Calculated properties

| formula | system | functional | remark | result |
|---|---|---|---|---|
| a-SiO2 with an OH site density of 4.1 sites/nm² | reaction O-H* + SiH2I2 → O-SiHI2* + H2 at a full inhibitor layer of (dimethylamino)trimethylsilane (bound by SiMe3(NMe2) + H* → SiC3H9* + C2H7N; 2.8 per nm²), in-plane cell area 1.45 nm², pressure of the gas 10 Pa | transition-state theory on optB88-vdW//r2SCAN+rVV10 | not checked against measurements; one patch of a glass that a learned potential made; the slab has a lower form; with estimated vibrations | log k (base 10, k in s⁻¹) for the surface reaction from the adsorbed state at 400 °C -4.7 |
| clean Ru(0001) | reaction Rh(acac)3 → Rh(acac)2* + acac* (Rh(acac)3 = tris(acetylacetonato)rhodium), in-plane cell area 1.57 nm², pressure of the gas 10 Pa | transition-state theory on optB88-vdW//r2SCAN+rVV10 | r2SCAN+rVV10 missed its lab check on sticking probabilities; crowded by its periodic images; from a constrained structure, not a true saddle; the adsorbed molecule has a nearly broken bond; with estimated vibrations | log k (base 10, k in s⁻¹) for the surface reaction from the adsorbed state at 250 °C 4.7 |
| amorphous HfO2 with a surface F density of 6.7 nm⁻² | reaction [C6H7N]* + HfCl4 → [C6H7N]·HfCl4 at a full inhibitor layer of aniline (bound by aniline → aniline*; 3.3 per nm²), less one molecule per cell,, in-plane cell area 1.19 nm², pressure of the gas 10 Pa | transition-state theory on HSE06-D3(BJ)//r2SCAN+rVV10 | not checked against measurements; one patch of a glass that a learned potential made; the slab has a lower form; with estimated vibrations | log k (base 10, k in s⁻¹) for the surface reaction from the adsorbed state at 250 °C 0.2 |
| clean W(110) | reaction Hf(NMe2)4 → Hf(NMe2)3* + NMe2* (Hf(NMe2)4 = tetrakis(dimethylamido)hafnium) at a full inhibitor layer of benzoic acid (bound by PhCOOH → C7H5O2* + ½ H2; 2.0 per nm²), in-plane cell area 1.48 nm², pressure of the gas 10 Pa | transition-state theory on optB88-vdW//r2SCAN+rVV10 | not checked against measurements; the inhibitors move aside, over an unknown barrier; with estimated vibrations | log k (base 10, k in s⁻¹) for the surface reaction from the adsorbed state at 250 °C -13.1 |
| clean Cu(111) | reaction Ru(EtCp)2 → Ru(EtCp)* + EtCp* (Ru(EtCp)2 = bis(ethylcyclopentadienyl)ruthenium) at a full inhibitor layer of octylphosphonic acid (bound by OctPO3H2 → PC8H18O3* + ½ H2; 5.4 per nm²), less one molecule per cell,, in-plane cell area 1.48 nm², pressure of the gas 10 Pa | transition-state theory on optB88-vdW//r2SCAN+rVV10 | not checked against measurements; a surface atom is drawn up, over an unknown barrier; an inhibitor lifts off the surface, over an unknown barrier; from a constrained structure, not a true saddle; includes a rearrangement of the surface; the inhibitors move aside, over an unknown barrier; the reference layer relaxed to a lower form; with estimated vibrations | log k (base 10, k in s⁻¹) for the surface reaction from the adsorbed state at 250 °C -26.7 |
| bare TiN(100) | reaction Mo(cht)(CO)3 → C10H7MoO3* + H* (by C-H scission, on the surface's metal atoms; Mo(cht)(CO)3 = tricarbonyl(cycloheptatriene)molybdenum) at a full inhibitor layer of trimethoxy(propyl)silane (bound by Si(nPr)(OMe)3 → SiC5H13O2* + CH3O*; 1.7 per nm²), less one molecule per cell,, 1.78 nm² cell, gas at 10 Pa | transition-state theory on optB88-vdW//r2SCAN+rVV10 | not checked against measurements; from a constrained structure, not a true saddle; with estimated vibrations | log k (base 10, k in s⁻¹) for the surface reaction from the adsorbed state at 250 °C -3.5 |